Computed values

- Y3ScO6 [R-3]: r²SCAN unit-cell parameter a 9.451 Å, unit-cell edge length c 10.97 Å, mass per unit volume 4.787 g/cc, mean nearest-neighbour distance 2.154 Å, average distance from Y to its 6 nearest neighbors 2.285 Å
- (100) BaCaSi surface [Pnma, orthorhombic], 16.9 Å slab: HSE calculated Eg^dir 0.278 eV
- (110) L21 VNi2Al surface, 4.1 Å slab: DFT-LDA (remark: doubtful: it includes the strain energy of another functional's geometry) surface energy γ 2.2 J m⁻²
- Ti4Nb4Zn [I4/mmm, tetragonal]: r²SCAN unit-cell parameter a 9.445 Å, unit-cell edge length c 3.420 Å